DFT results

Ca$_{2}$AuAsO$_{6}$ [C2/m] / DFT-HSE06 / density: 6.101 g/cm³ / mean nearest-neighbour (NN) spacing: 1.935 Å / cell length a: 10.36 Å / lattice constant b: 5.182 Å / length of lattice vector c: 4.929 Å / conventional-cell β: 112.8 degrees
TiZr2Ga2 [P4/mbm] / DFT-r2SCAN / shear sound speed (polycrystalline): 3.528 km/s / elastic-constant Debye temperature T$_{D}$: 435.9 K
Zr3In2Al [P4/mmm] / SevenNet-0 (machine-learned potential) / V/N: 21.4 Å^3/atom
Y4IrTe3 [Cmmm] / r2SCAN+SOC / near-Fermi-level density of states (DOS, window half-width ≈ 0.4 eV): 0.570 states/eV per atom